Calculated properties

Calculations on In2AlGa3N6 (Cm, monoclinic) with PBEsol+D3(BJ) yield a reciprocal of the direction-averaged inverse hole effective mass of 0.396 m_0 and an alloy formation enthalpy from the Cm parent compounds InGa2N3 and InAl2N3 of -0.979 meV per atom.
With DFT-r2SCAN, we obtain for AlInN2 (R3m, rhombohedral) a reciprocal of the direction-averaged inverse hole effective mass of 0.415 m_0 and a highest Γ-point phonon frequency of the simulation cell of 732.5 cm^-1.
Calculations on In9Al2GaSe12 (P31m, trigonal) with vdW-DF2 yield a reciprocal of the direction-averaged inverse hole effective mass of 0.161 m_0.
When MoSe2 (phase not stated) is measured, the hole mass is 0.75 m_e (monolayer, spin-resolved, heavier of two spin-split valence bands). With rVV10, we obtain for 3R-MoSe2 a reciprocal of the direction-averaged inverse hole effective mass of 0.882 m_0.